DFT results

1. ordered Cd₀.₅Zn₀.₅S₀.₅Se₀.₅ in R3m: PET-OMAD-S+D3(BJ) (machine-learned potential) E_f -0.64 eV atom⁻¹